Simulation summary

With r²SCAN, we obtain for Ge diffusion along the Σ5 (310)[001] symmetric tilt grain boundary in bcc Mo (remark: this method missed its lab check) a ΔE for moving the solute from its most stable bulk Mo site to the segregation site (negative = downhill) of -0.63 eV.